First-principles data

SnSc4N2S [P-6m2]
functional: r2SCAN+SOC
energy of formation: -1.78 eV/atom

GaIn5 [C2/m]
functional: BEEF-vdW
remark: doubtful: it includes the strain energy of another functional's geometry
energy of formation: 0.06 eV/atom

Hf5S2Se6Te2 [P3m1]
functional: rVV10
energy of formation: -1.25 eV/atom

SnTiSr4O8 [C2/m]
functional: DFT (PBEsol)
energy of formation: -2.81 eV/atom